DFT results

Q: What does HSE06 give for the (Mg_Hf–Nb_Hf) defect complex in monoclinic HfO2 in P21/c, no. 14 (charge 0, spin 1/2, about C1 symmetry, nucleus: Nb with 7 O at 1.84 to 2.31 Å, part of the defect, 4.24 Å from the atom with the most spin) (remark: transition-metal guests' couplings missed their lab check; this charge is never the stable one)?
A: The isotropic hyperfine parameter a(⁹³Nb) is 0.20 MHz and the dipolar ⁹³Nb hyperfine coupling T (A∥ = A_iso + 2T) is 0.15 MHz.